Calculated properties

CePdBi (P63/mmc) by r²SCAN => average volume per atom 25.9 Å^3/atom
NbAgCu4 (F-43m) by SevenNet-0 (machine-learned potential) => bulk modulus B_0 149 GPa
HfNiZn2 (F-43m), on the lattice of HfPdZn2 by r²SCAN (remark: doubtful: differences from other cells or methods may come from unequal k-meshes, smearings or other settings; without LO-TO splitting) => highest-frequency Γ mode without LO–TO splitting 178 1/cm
Zn4SeSPo2 (I-4), +3% uniaxial strain along [110], other dimensions held by PBEsol+D3 => calculated VBM–CBM gap 0.44 eV
Cu2CdGeS2Te2 (Fmm2) by optB88-vdW (remark: doubtful: it includes the strain energy of another functional's geometry) => ΔE_f -0.29 eV atom⁻¹
SrAgIn2 (R3m) by PET-OMAD-S (machine-learned potential) => arithmetic mean of the Voigt and Reuss shear moduli 20.62 GPa, Hill-averaged Young's modulus 52.65 GPa, second-order elastic constant C11 84.56 GPa, second-order elastic constant C12 38.40 GPa, second-order elastic constant C13 22.82 GPa, second-order elastic constant C33 43.58 GPa
Nb2AlSiGe (Imm2) by r²SCAN (remark: without LO-TO splitting) => highest-frequency Γ mode without LO–TO splitting 439 1/cm
SrCaBi2F10 (C2) by r²SCAN => ΔE_f -3.27 eV atom⁻¹
PtNiSe4 (P2/m) by OFR2 (remark: doubtful: it includes the strain energy of another functional's geometry) => ΔE_f -0.38 eV atom⁻¹
WV2C2 (R-3m) by HSE => second-order elastic constant C33 481.3 GPa, second-order elastic constant C44 108.8 GPa, Poisson's ratio from the Hill-averaged bulk and shear moduli 0.281, polycrystalline longitudinal elastic wave velocity v_l 6.986 km s⁻¹, transverse acoustic velocity v_T in polycrystalline form 3.853 km s⁻¹, Debye temperature from elastic constants 583.2 K
In5P4Sb (Cm) by N12 (remark: doubtful: the gap is so narrow that the bands may be inverted) => hole effective mass (harmonic mean over directions) 0.079 m₀
CsLiCdS2 (P3m1) by r²SCAN => ΔE_f -1.21 eV atom⁻¹